We ran r2SCAN on Al1 Ga4 Rh1 (space group I4/mcm, #140) and found that its resistivity × MFP, worst axis is 20.5 ×10⁻¹⁶ Ω m².
We ran r2SCAN on Al3 Nb12 V1 (space group Pmmm, #47) and found that its resistivity × MFP, worst axis is 16.3 ×10⁻¹⁶ Ω m² and its current spin polarisation P is -4 %.